| Formula | System | Functional | Remark | net Bader charge on the Si atom involved in the reaction at the transition state [e] | net Bader charge on the N atom involved in the reaction at the transition state [e] | net Bader charge on the O atom involved in the reaction at the transition state [e] | net Bader charge on the H atom involved in the reaction at the transition state [e] |
|---|---|---|---|---|---|---|---|
| β-Si3N4(0001) with 6.0 OH and 6.0 NH per nm² | etch step (*N)2(*NH)SiF + H2O(g) → (*N)2SiF(OH)···*NH2 (H2O adding across the Si-N back bond (to *NH)), 1.50 nm² cell | r²SCAN+rVV10 | the surface is metastable, as it has a lower form; charges from the smooth valence density | 3.16 | -1.90 | -1.40 | 0.60 |